Computed values

r²SCAN+D3(BJ) gives a two-dimensional structure of beta-gallium(II) sulfide (3 monolayers) a CBM depth below vacuum of 3.9 eV.
DFT (PBEsol) gives the (110) surface of Co3Pd2 in I4/mmm (7.4 Å film) a ⟨d_NN⟩ of 2.407 Å, a film thickness measured between the outermost atomic centers of 5.732 Å and a shortest nearest-neighbor distance of 2.285 Å.
DFT (PBE) predicts that a neutral Ga-on-P antisite in zinc-blende GaP in F-43m (32-atom cell) (remark: doubtful: the moment doesn't fit the electron count, so bands are partly filled on this k-mesh) has a net spin magnetization integrated over the cell of 0.889 μB and a largest single-site spin moment (m_max) of 0.335 μB.
SevenNet-0 (machine-learned potential) predicts that a Ti(Si) center (site 1 of 2) in HfZrSi2O8 in I-4m2 (1 out of 6) has a substitutional energy of 0.1 eV.
DFT (PBEsol) gives a Ru(Al)^{×} center in RuCuAl4 in P4/mmm (24-atom simulation cell) an avg. 1NN radial relaxation around the defect (+ outward, − inward) of -0.164 Å and a maximum atomic displacement in the host lattice of 0.561 Å.
r2SCAN meta-GGA predicts that the (100) surface of Zr4TiC5 in C2/m (14.2 Å film) (remark: doubtful: it includes the strain energy of another functional's geometry) has a specific surface energy of 3.8 J/m^2.
DFT (PBEsol) gives the (10-10) facet of wurtzite cadmium telluride in P63mc (11.9 Å thick film) a ⟨d_NN⟩ of 2.768 Å, a film thickness measured between the outermost atomic centers of 9.828 Å and a shortest nearest-neighbor distance of 2.703 Å.
DFT (PBE) gives PtCuAl3 in P3m1 a lattice constant a of 4.235 Å, a lattice parameter c of 5.073 Å, a density of 7.156 g/cm3, a ⟨d_NN⟩ of 2.492 Å and a shortest nearest-neighbor distance of 2.457 Å.